First-principles data

At the PET-OMat-S (machine-learned potential) level, ordered In0.75Al0.25As in Cm, monoclinic (Cm chemical order, 46% hetero-pairs) shows an energy relative to the Cm order with 42% unlike pairs of -3.489 meV/atom.